Al3BP4 (space group P-4m2) | MS2 | calculated band gap: 1.5 eV
BeZn4Se4Te (space group Imm2) | GW (G₀W₀@HSE06) | calculated band gap: 2.8 eV
ZrSe<sub>2</sub> (zirconium selenide) (space group R-3m, No. 166), +0.75% (0001) biaxial strain | HSEsol | calculated band gap: 1.0 eV; vs experiment: unstrained ZrSe2 (1T, P-3m1): band gap = 1.1 eV
Al1 Br1 Cl1 I1 (space group P2<sub>1</sub>/m, No. 11) | HSE06+D3 | calculated band gap: 4.6 eV
Ge1 Rb2 Se1 Te1 (space group P2<sub>1</sub>/m, No. 11) | DD-RSH-CAM | calculated band gap: 1.8 eV
MgScSe<sub>2</sub> (magnesium scandium selenide) (space group R-3m, No. 166) | LDA | calculated band gap: 0.0 eV
Ru-Rh-Ag compound Ru<sub>3</sub>Rh<sub>2</sub>Ag (space group P3m1, No. 156) | HSE06 | calculated band gap: 0.0 eV
Al2 As1 Ga1 P2 (space group P3m1, No. 156) | r2SCAN | calculated band gap: 1.7 eV
CsCl-type RhIn, -1.6% (110) biaxial strain | HISS | calculated band gap: 0.0 eV
Ba-Sr-Mg compound BaSrMg (space group F-43m, No. 216), in the unit cell of BaSrIn | HSE06 | calculated band gap: 0.0 eV
MoCu (space group P4/mmm), on the lattice of MoIr | HSE06 | calculated band gap: 0.0 eV
Ag1 La1 O1 Se1 (space group P4/nmm, No. 129), +2% axial strain along [001] at fixed cross-section | DD-RSH-CAM+SOC | calculated band gap: 2.4 eV